Computed values

* bismuth chloride (BiCl3), 2D slab: HSE electron affinity 4.30 eV
* SnTiS4, 2D slab: HSEsol electron affinity 6.27 eV
* ordered W0.5Mo0.5O3, 2D slab: PBEsol+U (remark: doubtful) electron affinity 7.47 eV
* zirconium diselenide (ZrSe2), 2D slab, uniaxially strained in-plane by +6%, normal to a shortest lattice vector: GGA-PBEsol electron affinity 5.18 eV
* Bi3SbS6, sheet: rSCAN (remark: doubtful) electron affinity 5.16 eV
* hafnium ditelluride (HfTe2), 2D slab: r²SCAN electron affinity 4.74 eV
* As6SSe4Te4, 2D slab, using the Sb6SSe4Te4 cell parameters: r²SCAN (remark: doubtful: a control may not isolate what it is meant to, or may not be quite as described) electron affinity 4.48 eV
* gallium telluride (GaTe), 2D slab, both in-plane lattice constants changed by -0.75%: rev-vdW-DF2 electron affinity 3.95 eV
* ZrHfS2Se2, 2D slab, both in-plane lattice constants changed by -1.5%: GGA-PBE electron affinity 5.23 eV
* Mo2Te3S, sheet: HSE06@PBE (remark: doubtful) electron affinity 3.35 eV
* ordered In0.5Ga0.5S, 2D slab: GGA-PBE (remark: doubtful) electron affinity 4.45 eV
* MgH2O2, 2D slab: rSCAN electron affinity 0.81 eV